## AgBiCuO3 in Pc
BEEF-vdW results
remark: doubtful: it includes the strain energy of another functional's geometry
mixing energy relative to Ag2BiO3 and Cu2BiO3 in the Pc structure: 21.96 meV atom⁻¹